Computed values

* K2LaO6At in Fm-3m, (110) surface, 9.2 Å film: PET-MAD-S 1.6 (machine-learned potential) E_surf 1.0 J m-2
* TiHf2S6 in P-31m, sheet, 2 layers: r²SCAN+rVV10 cleavage energy Ecl 0.3 J m-2